SiH2I2 adsorbed on Si-terminated NiSi2(111) precovered with 7.8 Cl per nm², 1.15 nm² cell / rev-vdW-DF2 / intramolecular I–Si bond length of the adsorbed species 2.45 Å / intramolecular Si–H bond length of the adsorbed species 1.49 Å
gaseous SbCl3(PMe3), name: trichloro(trimethylphosphine)antimony / ωB97M-V without VV10//ωB97X-D3(BJ) (remark: not checked against measurements) / mean static electronic polarizability volume α′ 23.0 Å^3